r2SCAN predicts that Fe6AlSnC2 in P4/mmm (P4/mmm order with 33% unlike pairs) has an average volume per atom of 11.3 Å³ per atom.
PET-OMat-S (machine-learned potential) predicts that the Nb-W-Co compound Nb5WCo4 in P4/mmm (remark: doubtful: it relaxed to a cell whose proportions differ from the given one's by over 8%) has a lowest ω_opt(Γ) (< 0 if imaginary) of 51.64 cm^-1.